Compound & Symmetry & Theory & Result \\
\hline
TiNi4Pt & P6/mmm & r²SCAN & unsigned on-site spin magnetic moment (Ni, w/ SOC) 0.47 Bohr magnetons \\
Na6CoBr8 & R-3m & r2SCAN+U+rVV10 & mean atomic spin moment of cobalt including its induced spin density 3 Bohr magnetons \\
NiCo2AsO6 & R3 & r2SCAN+U & average Bader volume of Ni 8.8 Å3; average Bader volume of Co 8.1 Å3; average Bader volume of As 6.0 Å3; average Bader volume of O 10.7 Å3 \\
BaMg2Ag2Sn2 & R-3m & r²SCAN & main component Vzz of the EFG tensor at Ba -0.59 ×10²¹ V/m²; EFG asymmetry (Ba) 0.00; magnitude of CQ(Ba) 3.36 MHz; highest zero-field quadrupole resonance frequency of the Ba nuclei 1.68 MHz; main component Vzz of the EFG tensor at Mg 0.36 ×10²¹ V/m²; EFG asymmetry (Mg) 0.00 \\